At the PBEsol+SOC level, intermetallic CoPtNi2Al4 [I4mm, no. 107] shows an average DOS within approximately ±0.2 eV of the Fermi level of 0.603 states/eV per atom. According to DFT (r2SCAN), FeGeAl [I4mm, no. 107] has an enthalpy of formation of -0.05 eV per atom. According to TASK, AgHS [Pmc21] has a CBM effective mass of 0.33 m_e. At the QSGW level, BaAl2ZrO6 [R32] shows a computed band gap of 5.89 eV. At the MACE-MPA-0 (machine-learned potential) level, HfZr3Co4Ni4In4 [P-43m] shows an enthalpy of formation of -0.32 eV per atom. At the DFT-LDA level, intermetallic Zr8Fe3Pt [C222, no. 21] (+2.4% shear strain between [001] and [010]) shows an average DOS within approximately ±0.4 eV of the Fermi level of 1.107 states/eV per atom. According to hybrid DFT (HSE06), RuNb3C2N2 [P3m1, no. 156] has a cell volume per atom of 10.7 Å3/atom. According to SOGGA11-X, Mg2Cd2S2TeSe [Pm] has a computed minimum direct band gap of 3.904 eV and a median energy of optical excitations of 8.418 eV. At the v2-sregTM level, intermetallic CaIr2In2 [I4/mmm, no. 139] (+3% uniaxial strain along [001]) shows a computed band gap of 0.00 eV. At the WC level, VTi2Si3C6 [P3m1, no. 156] (at 4 GPa) shows a cell volume per atom of 11.2 Å3/atom. At the hybrid DFT (HSE06) level, the hafnium aluminum fluoride HfAl2F8 [C2/m, no. 12] (+1% biaxial strain in the (010) plane) shows a computed minimum direct band gap of 4.028 eV, a directional harmonic mean hole mass ⟨1/mh*⟩⁻¹ of 1.987 m_e, a total energy per atom referenced to zero strain of 0.837 meV atom⁻¹ and a ⟨σ∥⟩ (tension positive) of 1.582 GPa. According to DFT (PBEsol), Bi2CN2O2 [P-3m1] has a CBM effective mass of 0.67 m_e.